Calculated properties

Cu2CdGeTeS3 in Cm by DFT (r2SCAN) → theoretical energy gap 0.49 eV